DFT results

Formula, Symmetry, System, Functional, Remark, Result
bare Ru(0001) slab, -, "tris(dimethylamino)silane adsorbed, 1.01 nm² cell, gas at 10 Pa", transition-state theory on rev-vdW-DF2//r²SCAN+rVV10, this method missed its lab check on desorption, "log10 of the equilibrium fractional coverage of the molecular (non-dissociated) precursor state at 250 °C, ignoring its reactions -2.3"
IrBi2, P21/c, "r2SCAN structure, axes b < a < c", LAK + Boltzmann transport with a constant mean free path, "the same calculation in r2SCAN missed its lab check; without dispersion, so weakly bound layers or chains may lie too far apart; its Fermi surface is small, so slight doping could change this greatly; so anisotropic that a polycrystal's value can lie far from the mean", "ordinary R_H at 295 K (low-field limit, directional average, negative if electron-like) 44.6 ×10⁻¹⁰ m³/C"
non-crystalline TiO₂ with 4.1 surface OH groups per square nanometer, -, "reaction HfCl4 → HfCl4* (between the inhibitors) at a full inhibitor layer of trimethoxy(propyl)silane (bound by Si(nPr)(OMe)3 + H* → SiC5H13O2* + CH4O; 2.0 per nm²), 1.46 nm² cell", ωB97M-V//r²SCAN+rVV10, not checked against measurements; one patch of a glass that a learned potential made, "final-state energy with products adsorbed, relative to reactants at infinite separation -2.20 eV"
bare W(110) slab, -, "reaction [C2H5O]* + MoCl5 → Cl* + [C2H5O]MoCl4* at a full inhibitor layer of ethanol (bound by EtOH → C2H5O* + ½ H2; 6.7 per nm²), less one molecule per cell,, 1.48 nm² cell, gas at 10 Pa", transition-state theory on optB88-vdW//r²SCAN+rVV10, "not checked against measurements; each molecule is taken to wait as the bound ion; from a constrained structure, not a true saddle; the adsorbed precursor is ionized, so this holds only at about one per cell; the reference layer relaxed to a lower form; the separated products may be too high; the top may be a constrained point on the way into the layer; with estimated vibrations", "log10 of the net turnover frequency in s⁻¹ at 250 °C, neglecting competing reactions 1.7; log10 of the net turnover frequency in s⁻¹ at 400 °C, neglecting competing reactions 3.7; log10 of the net turnover frequency in s⁻¹ at 550 °C, neglecting competing reactions 2.4"
hydroxyl-covered hexagonal La₂O₃(0001) bearing 10.0 OH groups per square nanometer, -, "O atom (in CH3O3S; bonded to S; accepting an H bond from O) of the adsorbed product of the step OH* + MeSO3H → O3SMe* + H2O, coverage 0.83 per nm²", r²SCAN on r²SCAN+rVV10 geometries, "one of several forms of this termination; the surface is metastable, as it has a lower form; the product may have lower forms; a little less sure, as it converged slowly", Bader charge of O with the core hole (hole charge included) -0.76 e; core-hole-induced increase in the adsorbate's Bader electron count (overestimates CT) 0.12
one N atom replacing one O atom in amorphous In-Ga-Zn oxide (In:Ga:Zn atomic ratio 1:4:1), -, "charge +1, as N bonded to an O, with O bonded to Ga at 2.05 Å, Ga at 2.20 Å, In at 2.25 Å, and N bonded to Zn at 1.95 Å, Zn at 1.96 Å, In at 2.14 Å", DFT-r2SCAN, a learned potential made the glass, bond length d(O-N) 1.540 angstrom; highest harmonic vibrational frequency of the defect atoms (host fixed) 751 1/cm; Bader charge q_Bader of that O -0.93 e; Bader charge q_Bader of that N -0.89 e
InGaZnO₄ in a low-density amorphous state at 4.75 g/cm³, -, "Zn atom (bonded to 4 O; to 5 O without the defect; 2.53 Å from the defect) at an O vacancy (charge +2; the missing O was bonded to 1 In, 1 Ga and 1 Zn; nearest metals Ga at 2.1 Å, In at 2.5 Å, Zn at 2.5 Å, In at 3.3 Å and Ga at 3.4 Å)", DFT-r2SCAN, such values missed their lab check; a learned potential made the glass, ⁶⁷Zn NMR quadrupolar coupling parameter C_Q -16.1 MHz; quadrupolar asymmetry 0.31
wurtzite-type ZnO with lithium substituted on 16.7% and indium on 16.7% of the cation sites, -, "stress-free, one quasi-random Zn32Li8In8O48 cell", DFT-r2SCAN, the same calculation in r2SCAN+rVV10 missed its lab check, ion-clamped dielectric constant perpendicular to c 4.41; out-of-plane optical dielectric constant (parallel to c) 4.52
beta-Ga2O3, C2/m, "Hg on Ga's site, on the Ga site with 6 O neighbours at a mean 2.00 Å, net spin 2 μB at charge +1 and 1 μB at charge 0", DFT-r2SCAN, "the host also self-traps holes; from an extrapolated curve; such barriers missed their lab check, and real ones can be far lower", "classical thermal barrier for hole capture from the 1D configuration-coordinate model, starting charge state 0 0.01 eV; Marcus activation energy for hole capture by the defect in charge state 0 0.01 eV"
Ta₂O₅ (amorphous), -, "reaction Ta-O + HF → Ta-F + H-O of one molecule with one Ta-O bond, at one 2.07 Å bond picked as typical, with the attacked Ta bonded to 6 O, and the leaving O to 3 Ta at angles of 106° and 106° to the bond", r²SCAN+rVV10, a learned potential made the glass; other bonds change too; the attacked bond doesn't fully break; a higher saddle may lie on the way, "zero-point correction to E_TS, with the free gas and the empty glass as reference -0.01 eV"
non-crystalline SiO₂ with 4.1 surface OH groups per square nanometer, -, "reaction O-H* + Hf(OtBu)4 → O-Hf(OtBu)3* + tBuOH (Hf(OtBu)4 = tetrakis(tert-butoxo)hafnium) at a full inhibitor layer of bis(dimethylamino)dimethylsilane (bound by SiMe2(NMe2)2 + H* → SiC4H12N* + C2H7N; 2.1 per nm²), less one molecule per cell,, 1.45 nm² cell, gas at 10 Pa", transition-state theory on ωB97M-V//r²SCAN+rVV10, not checked against measurements; crowded by its periodic images; one patch of a glass that a learned potential made; the reference layer relaxed to a lower form; the slab has a lower form; with estimated vibrations, "E_a(from adsorbed state, 250 °C) in the Arrhenius rate law 0.45 eV; log10 of the rate constant from the adsorbed state in s⁻¹ at 250 °C 7.3"
SiH₃N(C(CH₃)(NCH₃))(CH₃)_ad → Me-amd_ad + SiH₃_ad at the Si-terminated (011) surface of MnP-structured RhSi (b < a < c), -, "Me-amd: N,N'-dimethylacetamidinate", harmonic transition-state theory on RPBE//rev-vdW-DF2, "a lower path, on which other bonds change too, may exist; it probably has a faster way to split; only an estimate, as no saddle converged", "log10(k_1/s⁻¹), forward step, T = 200 °C 7.6; log10(k_1/s⁻¹), forward step, T = 300 °C 8.5; log10(k_1/s⁻¹), forward step, T = 400 °C 9.1; log10 of the reverse reaction rate per site in s⁻¹ at unit coverages and 300 °C -2.7; reactive sticking coefficient at 300 °C (log10) -9.9"
zinc-blende gallium monoarsenide, "F4̄3m, #216", "Ni dopant on a Ga site (Ni_Ga), with the pure elements as reservoirs", r²SCAN with HSE06 band edges, not checked against measurements, formation energy (E_F = E_g/2) 1.50 eV; thermodynamically stable charge state at E_F = E_VBM + E_g/2 -1 e
dissociative attachment process e + TaOCl₂ → Cl⁻ + TaOCl in the gas phase, -, -, B2GP-PLYP-D3(BJ)//ωB97X-D3(BJ), not checked against measurements; a ground state's spin is unsure; lacks the spin-orbit correction, "E_th (thermochemical, 0 K) 1.86 eV"
Cu2O(100) with 5.6 bridging OH per nm² (a model of copper's native oxide), -, "bis(ethylcyclopentadienyl)ruthenium adsorbed on a full inhibitor layer of bis(dimethylamino)dimethylsilane (bound by SiMe2(NMe2)2 + H* → SiC4H12N* + C2H7N; 1.4 per nm²), less one molecule per cell,, 1.43 nm² cell", HSE06-D3(BJ)//r²SCAN+rVV10, not checked against measurements, energy change on adsorption of the intact molecule (negative if bound) -1.44 eV
bare Pt(111) slab, -, "inhibitor layer of butanal (bound by butanal → C4H7O* + ½ H2), 1.67 nm² cell", rev-vdW-DF2//r²SCAN+rVV10, r2SCAN+rVV10 missed its lab check on layers' densities and losses, reaction energy per molecule for raising the grafting density from 4.2 to 4.8 nm⁻² -0.83 eV; reaction energy per molecule for raising the grafting density from 4.8 to 5.4 nm⁻² -0.36 eV; reaction energy per molecule for raising the grafting density from 5.4 to 6 nm⁻² 0.16 eV